Computed values

compound & symmetry & expt. & method & result \\
\hline
tetragonal KCeRu2O6 & P4/mmm & - & PBEsol & ρ 6.729 g/cm3; average distance from each atom to its closest neighbor 2.086 Å; lattice constant a 3.924 Å; unit-cell edge length c 7.648 Å; ⟨dNN⟩ (Ce site, 12-fold coordination) 2.619 Å \\
rocksalt MgO & - & density 3.58 g/cm³ (magnesia), a = 4.213 Å (bulk) & r2SCAN & ρ 3.627 g/cm3; average distance from each atom to its closest neighbor 2.097 Å; lattice constant a 4.195 Å; ⟨dNN⟩ (Mg site, 4-fold coordination) 2.097 Å \\